First-principles data

* V<sub>3</sub>CrCoB<sub>4</sub> [No. 8]: r²SCAN ρ 6.34 g cm⁻³, total density of states (TDOS) at E<sub>F</sub> 0.501 per eV per atom
* Ni<sub>2</sub>Pt<sub>3</sub> [No. 12]: r²SCAN ρ 17.11 g cm⁻³, energy relative to competing phases 40 meV atom⁻¹, cohesion energy 5.36 eV atom⁻¹, total density of states (TDOS) at E<sub>F</sub> 0.89 per eV per atom
* ZnTeSe<sub>2</sub> [No. 217]: r²SCAN ρ 4.68 g cm⁻³, energy relative to competing phases 110 meV atom⁻¹, cohesion energy 2.52 eV atom⁻¹
* BaMg<sub>2</sub>BiSb [No. 156]: r²SCAN ρ 5.14 g cm⁻³, energy relative to competing phases 2 meV atom⁻¹, cohesion energy 2.93 eV atom⁻¹
* BeIn<sub>6</sub>Te<sub>4</sub> [No. 186]: r²SCAN ρ 5.41 g cm⁻³, energy relative to competing phases 209 meV atom⁻¹, cohesion energy 2.62 eV atom⁻¹, total density of states (TDOS) at E<sub>F</sub> 0.08 per eV per atom
* TlSe-type TlInS2 [I4/mcm]: r2SCAN+rVV10 ρ 6.29 g cm⁻³, energy relative to competing phases 31 meV atom⁻¹, cohesion energy 3.47 eV atom⁻¹
* CsCuPTeSe<sub>2</sub> [No. 14]: r²SCAN ρ 4.49 g cm⁻³, energy relative to competing phases 28 meV atom⁻¹, cohesion energy 3.10 eV atom⁻¹
* rhombohedral Bi2Te3 [R-3m]: r2SCAN+rVV10 ρ 7.59 g cm⁻³, energy relative to competing phases -64 meV atom⁻¹, cohesion energy 2.79 eV atom⁻¹ [measured: density = 7.7 g/cm³ (rhombohedral, 293 K), cohesive energy = 2.34 eV per atom (heats of formation)]
* ScAlCTe [Pna21]: r²SCAN ρ 4.37 g cm⁻³, energy relative to competing phases 348 meV atom⁻¹, cohesion energy 4.92 eV atom⁻¹
* Y<sub>2</sub>ZrS<sub>5</sub> [No. 62]: r2SCAN+rVV10 ρ 4.41 g cm⁻³, energy relative to competing phases -28 meV atom⁻¹, cohesion energy 5.97 eV atom⁻¹
* Sr<sub>3</sub>LaAgMn<sub>2</sub>O<sub>9</sub> [No. 107]: r2SCAN+U ρ 6.02 g cm⁻³, energy relative to competing phases 61 meV atom⁻¹, total density of states (TDOS) at E<sub>F</sub> 0.04 per eV per atom
* LaSnS [No. 129]: r2SCAN+rVV10 ρ 6.05 g cm⁻³, energy relative to competing phases 18 meV atom⁻¹, cohesion energy 5.26 eV atom⁻¹, total density of states (TDOS) at E<sub>F</sub> 0.47 per eV per atom
* BeCd<sub>2</sub>ZnAs<sub>8</sub> [No. 1]: r2SCAN+rVV10 ρ 5.21 g cm⁻³, energy relative to competing phases 53 meV atom⁻¹, cohesion energy 2.85 eV atom⁻¹
* Sr<sub>2</sub>NbO<sub>4</sub> [No. 139]: r²SCAN ρ 5.40 g cm⁻³, cohesion energy 6.10 eV atom⁻¹, total density of states (TDOS) at E<sub>F</sub> 0.23 per eV per atom
* Na<sub>2</sub>CaPd<sub>2</sub> [No. 62]: r²SCAN ρ 4.35 g cm⁻³, energy relative to competing phases 194 meV atom⁻¹, cohesion energy 2.72 eV atom⁻¹, total density of states (TDOS) at E<sub>F</sub> 0.27 per eV per atom
* trimagnesium diantimonide [No. 122]: r2SCAN+rVV10 ρ 3.60 g cm⁻³, energy relative to competing phases 6 meV atom⁻¹, cohesion energy 2.69 eV atom⁻¹ [measured: Mg3Sb2 (P-3m1): density = 4.09 g/cm³]
* MgTi<sub>4</sub>N<sub>4</sub> [No. 139]: GGA-PBEsol ρ 4.79 g cm⁻³, energy relative to competing phases 80 meV atom⁻¹, total density of states (TDOS) at E<sub>F</sub> 0.40 per eV per atom
* Th6Mn23-type Zr<sub>6</sub>Fe<sub>23</sub> [No. 225]: r²SCAN ρ 7.51 g cm⁻³, energy relative to competing phases 5 meV atom⁻¹, cohesion energy 5.01 eV atom⁻¹, total density of states (TDOS) at E<sub>F</sub> 0.57 per eV per atom
* BiCO<sub>3</sub> [No. 160]: rev-vdW-DF2 ρ 6.29 g cm⁻³, energy relative to competing phases 74 meV atom⁻¹
* Ga2OSe2 [Cmc21]: r2SCAN+rVV10 ρ 4.85 g cm⁻³, energy relative to competing phases 160 meV atom⁻¹, cohesion energy 3.88 eV atom⁻¹
* CsCl-type LiHg: r2SCAN+rVV10 ρ 9.88 g cm⁻³, energy relative to competing phases -40 meV atom⁻¹, cohesion energy 1.56 eV atom⁻¹, total density of states (TDOS) at E<sub>F</sub> 0.28 per eV per atom
* ScAl3O6 [C2/m]: r²SCAN ρ 2.50 g cm⁻³, energy relative to competing phases 72 meV atom⁻¹, cohesion energy 6.56 eV atom⁻¹
* CuZnTa<sub>2</sub>O<sub>7</sub> [No. 29]: r2SCAN+U ρ 8.07 g cm⁻³, energy relative to competing phases 35 meV atom⁻¹
* CaTiSiF<sub>2</sub> [No. 156]: r²SCAN ρ 3.23 g cm⁻³, energy relative to competing phases 680 meV atom⁻¹, cohesion energy 4.82 eV atom⁻¹
* BaSrScGaO5 [Cc]: r²SCAN ρ 5.25 g cm⁻³, energy relative to competing phases 9 meV atom⁻¹, cohesion energy 5.82 eV atom⁻¹
* W<sub>3</sub>O<sub>6</sub>(BO<sub>3</sub>)<sub>2</sub> [No. 147]: r²SCAN ρ 5.87 g cm⁻³, energy relative to competing phases 75 meV atom⁻¹, cohesion energy 6.45 eV atom⁻¹
* RhPt [No. 166]: r²SCAN ρ 17.05 g cm⁻³, energy relative to competing phases 26 meV atom⁻¹, cohesion energy 5.56 eV atom⁻¹, total density of states (TDOS) at E<sub>F</sub> 1.64 per eV per atom
* α-zirconium(IV) molybdate: r2SCAN+rVV10 ρ 4.05 g cm⁻³, energy relative to competing phases 29 meV atom⁻¹, cohesion energy 6.24 eV atom⁻¹ [measured: ZrMo2O8 (monoclinic, C2/c): density = 4.771 g/cm³ (powder, X-ray density, X-ray diffraction)]
* ScHf3N4 [P4/nmm]: LDA ρ 11.94 g cm⁻³, energy relative to competing phases 23 meV atom⁻¹, total density of states (TDOS) at E<sub>F</sub> 0.26 per eV per atom
* SrAl2Bi2 [R-3m]: HSE06+D3 ρ 6.14 g cm⁻³, energy relative to competing phases 119 meV atom⁻¹
* ScHf<sub>2</sub>B<sub>2</sub>N<sub>2</sub> [No. 166]: optB86b-vdW ρ 9.95 g cm⁻³, energy relative to competing phases 27 meV atom⁻¹, total density of states (TDOS) at E<sub>F</sub> 0.14 per eV per atom
* LiMg<sub>4</sub>MnTi<sub>18</sub>N<sub>24</sub> [No. 71]: r²SCAN ρ 4.93 g cm⁻³, energy relative to competing phases 11 meV atom⁻¹, cohesion energy 6.13 eV atom⁻¹, total density of states (TDOS) at E<sub>F</sub> 0.27 per eV per atom